Calculated properties

With GGA-PBE, we obtain for hexagonal MoRu [No. 187] a density of states within about 0.2 eV of the Fermi energy of 0.934 states/eV per atom and a Fermi velocity averaged over the Fermi surface of 4.880 10⁵ m/s.
With GGA-PBEsol, we obtain for cubic V$_{6}$GaSi [No. 200] ((001) in-plane biaxial strain of -3%) a density of states within about 0.2 eV of the Fermi energy of 1.309 states/eV per atom and a mean in-plane normal stress in the tension-positive convention of -10.39 GPa.
Calculations on monoclinic TiPtSe$_{4}$ [No. 10] (at 2 gigapascals) with PBE+D3(BJ) (remark: doubtful) yield a density of states within about 0.2 eV of the Fermi energy of 0.282 states/eV per atom.
With LAK, we obtain for D023 HfAl$_{3}$ [No. 139] (at 5 gigapascals) a density of states within about 0.2 eV of the Fermi energy of 0.262 states/eV per atom.